rev-vdW-DF2 predicts that the band of the torsion of OH bonded to Si (one mode per cell) at the reacting site after the step Zn-O-H* + Hf(NMe2)4 → Zn-O-Hf(NMe2)3* + HNMe2 (earlier: ZnMe2 binds at O-H and loses Me as CH4, then H2O replaces the grafted group's Me with OH, releasing CH4) on SiO₂(101) (α-cristobalite, 4.9 single silanols/nm²) (1.6 nm² cell) (remark: not checked against measurements; the product may have lower forms) has an infrared intensity (per cell, field normal to the surface) of 16 km/mol.